compound & system & functional & remark & ¹⁷O quadrupole coupling constant (C_Q) [MHz] \\
\hline
amorphous InGaZnO4 (cooled at 3 K/ps) & O atom (bonded to 1 Ga and 3 Zn; 2.80 Å from the defect) at an O vacancy holding one H (charge -1; as H on metal; the missing O was bonded to 2 In, 1 Ga and 1 Zn; nearest metals Zn at 1.7 Å, Ga at 1.7 Å, In at 2.0 Å, In at 2.3 Å and Zn at 3.2 Å) & HSE06 on r²SCAN geometries & such values missed their lab check; a learned potential made the glass; it may ionize in a larger cell; metals trap two of the electrons, and in HSE06 such forms are almost never as stable as charge +1 & 2.78 \\